Computed values

tetragonal LaAg2BiO2Se2 (P4mm) / r2SCAN+SOC (remark: The undoped crystal's own electrons and holes change the coefficient by 10 μV/K or more up to 10¹⁸ per cm³ at 600 K and up to 10²⁰ at 900 K, and the second set's often at heavier doping and lower temperature too. Those values, of which some even have their sign reversed, hang on the gap, and on giving electrons and holes the same relaxation time. r2SCAN usually makes a gap too narrow. HSE06 gives these bands a gap of 0.92 eV) / undoped conductivity over relaxation time (300 K): 7.2e-05 ×10¹⁸ per Ω m s / undoped conductivity over relaxation time (600 K): 0.046 ×10¹⁸ per Ω m s / undoped conductivity over relaxation time (900 K): 0.47 ×10¹⁸ per Ω m s
trigonal Pr2O2(CN2) (P-3m1) / DFT (r2SCAN) / rms displacement at 298 K (Pr, c): 0.076 Å / rms displacement at 298 K (Pr, perpendicular to c): 0.073 Å / rms displacement at 298 K (C, c): 0.082 Å / rms displacement at 298 K (C, perpendicular to c): 0.093 Å / rms displacement at 298 K (O, c): 0.089 Å / rms displacement at 298 K (O, perpendicular to c): 0.084 Å
triclinic CsPO2S (P-1) / r2SCAN+rVV10 / rms displacement along one axis at 0 K (Cs): 0.052 Å / rms displacement along one axis at 0 K (P): 0.049 Å / rms displacement along one axis at 0 K (O): 0.068 Å / rms displacement along one axis at 0 K (S): 0.065 Å
monoclinic RbVP2S7 (C2) / r2SCAN+rVV10 and HSE06 (remark: signs depend on the cell's orientation) / piezoelectric stress coefficient (e14): 0.07 C/m² / piezoelectric stress coefficient (e16): -0.42 C/m² / piezoelectric stress coefficient (e21): 0.02 C/m² / piezoelectric stress coefficient (e22): -0.07 C/m² / piezoelectric stress coefficient (e23): -0.03 C/m² / piezoelectric stress coefficient (e25): 0.06 C/m²